Calculated properties

Within DFT-HSE06, the As-Sn pair (As(Ga)–Sn(Ga)) in ZB GaAs (charge 0, spin 1/2, about Cs symmetry, nucleus: As with 3 Ga at 2.44 to 2.45 Å and 1 As at 2.51 Å, 2.51 Å from the atom with the most spin) (remark: the isotropic part lacks core polarization; in a test radical the isotropic part was over 25% off the all-electron value) is found to have an A_iso(⁷⁵As) of 101 MHz and a ⁷⁵As dipolar hyperfine coupling A_dip (A∥ = A_iso + 2A_dip) of 33.4 MHz.